Simulation summary

When the (110) surface of CdSnBi2 in I-42d (9.5 Å film) is calculated with r2SCAN+SOC (remark: doubtful: it includes the strain energy of another functional's geometry), the surface formation energy is 0.33 J m⁻².